Task: estimate the r²SCAN result for ZrAl₄SiO₁₀ (space group Amm2, no. 38).
Answer: hole effective mass (harmonic mean over directions) 1.348 m0, highest zone-center phonon frequency of the computed cell 931.6 1/cm and ΔH_mix relative to Al₂SiO₅ (Cmcm) and Al₂ZrO₅ (Cmcm) 23.28 meV per atom

Q: What does PBEsol give for In₂Li₂TeSe₃ (space group C2, no. 5)?
A: The hole effective mass (harmonic mean over directions) is 0.389 m0, the G_VRH is 12.65 GPa, the E_VRH is 33.43 GPa, the ν_H is 0.321 and the polycrystalline longitudinal sound velocity is 3.223 km s⁻¹.

Q: What does r2SCAN+rVV10 give for CaB₂Se₄ (space group Cccm, no. 66) (remark: doubtful)?
A: The hole effective mass (harmonic mean over directions) is 0.521 m0.

Task: estimate the mBEEF result for LuInGa2N4 (space group I-4).
Answer: hole effective mass (harmonic mean over directions) 1.678 m0

Task: estimate the r2SCAN+rVV10 result for Pb₄K₃CsO₆ (space group R3, no. 146).
Answer: hole effective mass (harmonic mean over directions) 0.329 m0 and ΔH_mix relative to K₂Pb₂O₃ (I213) and Cs₂Pb₂O₃ (I213) 16.34 meV per atom

Task: estimate the r²SCAN result for Li₃CsBr₄ (space group Pm3̄m, no. 221) (remark: doubtful).
Answer: hole effective mass (harmonic mean over directions) 0.767 m0

Task: estimate the r2SCAN+rVV10 result for BeCdSSe (space group P3m1, no. 156).
Answer: hole effective mass (harmonic mean over directions) 0.436 m0

Task: estimate the r2SCAN+D3(BJ) result for AuK₃I₂ (space group I4/mmm, no. 139).
Answer: hole effective mass (harmonic mean over directions) 8.321 m0

Task: estimate the OFR2 result for Cd₃Mg₄O₇ (space group I4/mmm, no. 139).
Answer: hole effective mass (harmonic mean over directions) 0.722 m0

Q: What does MGGAC give for SnZn₂SiO₆ (space group R3, no. 146)?
A: The hole effective mass (harmonic mean over directions) is 2.433 m0.

Task: estimate the r²SCAN result for Ca6ZrO8 (space group Fm-3m) (remark: doubtful).
Answer: hole effective mass (harmonic mean over directions) 1.454 m0

Task: estimate the PBEsol result for ScLiCs₂Cl₆ (space group P3̄m1, no. 164).
Answer: hole effective mass (harmonic mean over directions) 1.937 m0, G_VRH 6.71 GPa, E_VRH 17.48 GPa, c11 28.32 GPa and c12 9.69 GPa